1. orthorhombic NbBa3As3O (Pnma): r2SCAN+rVV10 and r2SCAN hole polaron mass 1.4 m_e
2. cubic GaSm3C (Pm-3m): r²SCAN formation energy -0.4 eV/atom
3. Na4BeAlSi4O12Cl (I-4): r²SCAN rms displacement at 298 K (Si, c) 0.073 Å, rms displacement at 298 K (Si, perpendicular to c) 0.071 Å, rms displacement at 298 K (O, c) 0.095 Å, rms displacement at 298 K (O, perpendicular to c) 0.097 Å, rms displacement at 298 K (Cl, c) 0.138 Å, rms displacement at 298 K (Cl, perpendicular to c) 0.143 Å
4. monoclinic Mn2Ca2Si2C (C2/m): r²SCAN Neel temperature 656 K, fastest magnon speed 54 km/s
5. film of GdSi on InAlP2(110): r2SCAN with HSE06 band edges (remark: this method failed a lab check: a barrier's change between two contacts on one III–V crystal; this method failed a lab check: a barrier's change between two nitrides or other such compounds on Si or Ge; 4f levels left out) electron barrier 1.02 eV, hole barrier 1.21 eV
6. cubic PtYRa2O6 (Fm-3m): HSE sizes of the largest moments within atomic spheres (Pt) 0.43 μB
7. stibnite antimony trisulfide: r2SCAN with spin–orbit coupling undoped Seebeck coefficient (600 K) -588 μV/K
8. orthorhombic PtBa4 (Cmce): r2SCAN+rVV10 electrons per atom (filled shells, Ba 5p) 6.0, band centre from the Fermi level (filled shells, Ba 5p) -14.49 eV, electrons per atom (filled shells, Pt 5d) 9.5, band centre from the Fermi level (filled shells, Pt 5d) -3.21 eV
9. tetragonal FeMnY2Si2 (P-4m2): r2SCAN with spin–orbit coupling magnetic anisotropy constant 0.11 MJ/m³, magnetic anisotropy energy 0.038 meV per magnetic atom
10. ScTi4Zn5 (P4/mmm): r²SCAN (remark: The state that began with all its spins parallel has moments of quite other sizes and reversed spins on Ti2, and lies 16 meV per spin above this order in r2SCAN, which is far less than spins in those directions do in the model. So its spins don't follow the model, and none of these values can be relied on) Neel temperature 151 K, mean field temperature 268 K, magnon bandwidth 387 meV, fastest magnon speed 50 km/s
11. triclinic AuS2Br2 (P-1), Au-197 Moessbauer spectrometry: r2SCAN+rVV10 quadrupole splitting (Au) -1.01 mm/s, field gradient Vzz (Au) -9.09 ×10²¹ V/m², field gradient's asymmetry (Au) 0.53
12. triclinic AgSr2F6 (P-1): r2SCAN shifted to the HSE06 gap Abbe number 23
13. rhombohedral FeCo2NiSe6 (R3): r2SCAN with spin–orbit coupling orbital moments (spins along c, Ni) 0.029 μB
14. cubic InYF6 (Fm-3m), hole transport: HSE06 with spin–orbit coupling highest power factor over relaxation time (300 K) 31 ×10¹⁰ W/(m K² s), highest power factor over relaxation time (600 K) 43 ×10¹⁰ W/(m K² s), highest power factor over relaxation time (900 K) 50 ×10¹⁰ W/(m K² s)
15. FeCo7 (P4/mmm): r2SCAN with spin–orbit coupling orbital moments (spins along c, Fe) 0.052 μB, orbital moments (spins along a, Fe) 0.051 μB
16. Ir2VAl (P4/mmm): r²SCAN Curie Weiss temperature 33 K
17. trigonal AuPdGe2 (P-3m1): r²SCAN quadrupole coupling size (Au) 196 MHz, highest NQR line (Au) 98.0 MHz, field gradient Vzz (Ge) 0.32 ×10²¹ V/m², quadrupole coupling size (Ge) 1.50 MHz, highest NQR line (Ge) 0.250 MHz
18. calcium metagermanate perovskite (Pnma), native Ge interstitial (Ge_{i}), in the growth that favours it most: r2SCAN with HSE06 band edges (remark: further charges may be stable) formation energy with Fermi level at valence band top (charge +4) -4.15 eV, formation energy with Fermi level at valence band top (charge +3) -1.58 eV, formation energy with Fermi level at valence band top (charge +2) 0.67 eV
19. Bi4Si3O12(110) deposited on PbSe(110): r2SCAN+rVV10 with HSE06 band edges (remark: this method missed its lab check) conduction offset (film less substrate) 1.95 eV
20. orthorhombic NiTaTe5 (Cmcm), free carriers (electrons): r2SCAN with spin–orbit coupling (remark: The undoped crystal's own electrons and holes change the coefficient by 10 μV/K or more up to 10²⁰ per cm³ at 300 K, up to 10²⁰ at 600 K and up to 10²¹ at 900 K, and the second set's often at heavier doping and lower temperature too. Those values hang on the overlap, and on giving electrons and holes the same relaxation time. r2SCAN can close a real gap. HSE06 gives these bands no gap) Seebeck coefficient at 900 K (doping 1e+18 per cm³) -5 μV/K, Seebeck coefficient at 900 K (doping 1e+19 per cm³) -5 μV/K, Seebeck coefficient at 900 K (doping 1e+20 per cm³) -5 μV/K
21. orthorhombic lanthanum indate (Pnma), In-on-La antisite defect (In_{La}), in the growth that favours it most: r2SCAN with HSE06 band edges formation energy with Fermi level at valence band top (charge +1) 0.50 eV, formation energy with Fermi level at valence band top (charge 0) 0.98 eV
22. K2RhO3 (P63/mcm): HSE calculated band gap 1.6 eV
23. SrIrAl4 (Cmcm): r²SCAN field gradient Vzz (Ir) 6.88 ×10²¹ V/m², field gradient's asymmetry (Ir) 0.82
24. rhombohedral Ga4CdSb4Se (R3m): r2SCAN+rVV10 vibrational free energy (200 K) -4 meV/atom
25. hexagonal HfBaSi3O9 (P-6c2), Nb substituting for Hf (Nb_{Hf}): r2SCAN with HSE06 band edges classical barrier to nonradiative capture (hole capture at charge 0) 2.14 eV
26. triclinic silver ditungstate (P-1), Cd substituting for Ag (Cd_{Ag}), site 2i at 0.22 0.21 0.25, in equilibrium with the phases into which the crystal would decompose: r2SCAN with HSE06 band edges formation energy with Fermi level at valence band top (charge +1) -0.47 eV
27. cotunnite HfO2 (Pnma), Nb on Hf's site, in the growth that favours it most: r2SCAN with HSE06 band edges (remark: further charges may be stable) formation energy with Fermi level at valence band top (charge +1) -2.72 eV, formation energy with Fermi level at valence band top (charge 0) 1.10 eV, formation energy with Fermi level at valence band top (charge -1) 5.33 eV, formation energy with Fermi level at valence band top (charge -2) 10.67 eV, formation energy with Fermi level at valence band top (charge -3) 16.29 eV
28. trigonal SnBiSbO6 (P-31c), Nb substituting for Sn (Nb_{Sn}): r2SCAN with HSE06 band edges transition level below conduction band (+1/0) 0.88 eV
29. trigonal antimony telluride (P-3m1), hole transport: r2SCAN with spin–orbit coupling (remark: The undoped crystal's own electrons and holes change the coefficient by 10 μV/K or more up to 10¹⁸ per cm³ at 300 K, up to 10¹⁹ at 600 K and up to 10²⁰ at 900 K, and the second set's often at heavier doping and lower temperature too. Those values hang on the gap, and on giving electrons and holes the same relaxation time. r2SCAN usually makes a gap too narrow. HSE06 gives these bands a gap of 0.16 eV) highest power factor over relaxation time (with a coefficient of at least 100 microvolt per K, 600 K) 45 ×10¹⁰ W/(m K² s)
30. rhombohedral InSe(0001) deposited on Bi2Te3(0001): r2SCAN+rVV10 with HSE06 band edges valence offset (film less substrate) -0.30 eV, conduction offset (film less substrate) 0.74 eV
31. tetragonal IrNiFe6 (P4/mmm): r2SCAN with spin–orbit coupling orbital moments (spins along c, Ir) 0.101 μB, orbital moments (spins along a, Ir) 0.088 μB
32. triclinic Cu5Bi2B4O14 (P-1), at 300 K: r²SCAN lattice thermal conductivity within one 100 nm grain (a) 1.8 W/(m K), lattice thermal conductivity within one 100 nm grain (b) 1.8 W/(m K), lattice thermal conductivity within one 100 nm grain (c) 1.9 W/(m K)